First-principles data

- SrAg2GaSn (Imm2), (010) surface, 9.0 Å film: r²SCAN+SOC surface energy 0.8 J m⁻²
- Au2AgZn (R-3m), (11-20) facet, thickness t = 4.3 Å: DFT-LDA (remark: doubtful: it includes the strain energy of another functional's geometry) surface energy 1.7 J m⁻²
- LiYS2 (I41/amd), (100) surface, 10.8 Å film: MACE-MPA-0 (machine-learned potential) surface energy 0.4 J m⁻²
- Mg6Ga2N (Fm-3m), (111) facet, thickness t = 19.8 Å: DFT-LDA (remark: doubtful: it includes the strain energy of another functional's geometry) surface energy 0.8 J m⁻²
- CaMg5Ag2 (Immm), (010) surface, 8.7 Å film: DFT (PBEsol) surface energy 0.8 J m⁻²
- LaAuGaAl2 (Imm2), (100) facet, thickness t = 8.6 Å: DFT (PBEsol) surface energy 1.3 J m⁻²
- SrMgPt2Si2 (P-3m1), (11-20) facet, thickness t = 8.5 Å: r2SCAN meta-GGA surface energy 1.1 J m⁻²
- Mn4Co3Ni (P4/mmm), (110) facet, thickness t = 8.0 Å: r2SCAN meta-GGA surface energy 2.3 J m⁻²
- AgPS (Pnma), (100) surface, 11.8 Å film: r²SCAN+rVV10 (remark: doubtful: it includes the strain energy of another functional's geometry) surface energy 0.4 J m⁻²
- SrAu2Cu (R-3m), (11-20) facet, thickness t = 11.1 Å: MS-PBEl (remark: doubtful: it includes the strain energy of another functional's geometry) surface energy 0.8 J m⁻²
- MgPtIn (F-43m), (110) facet, thickness t = 11.1 Å: r2SCAN meta-GGA surface energy 1.0 J m⁻²
- YNiSiN (P4/nmm), (100) facet, thickness t = 3.6 Å: r²SCAN+rVV10 surface energy 1.9 J m⁻²